{"formula": "rhenium molybdenum sulfide ReMoS4", "sg": "R3m", "xc": "PBE+D3(BJ)", "density [g/cm³]": 6.653, "mean distance to the nearest neighbour [Å]": 2.397, "lattice constant a [Å]": 3.154, "lattice constant c [Å]": 35.67, "mean distance from the Re site to its 6 nearest neighbours [Å]": 2.395}